Task: estimate the HSE06 + transition-state theory with r2SCAN prefactors result for an O vacancy in amorphous InGaZnO4 (cooled at 3 K/ps) (168-atom sample no. 1) (remark: a learned potential made the glass; not checked against measurements; the highest saddle's energy is only estimated).
Answer: defect diffusivity at 100 °C in charge state +2, as log10(D in cm²/s) -21.7, defect diffusivity at 200 °C in charge state +2, as log10(D in cm²/s) -17.2, defect diffusivity at 300 °C in charge state +2, as log10(D in cm²/s) -14.2 and defect diffusivity at 400 °C in charge state +2, as log10(D in cm²/s) -12.2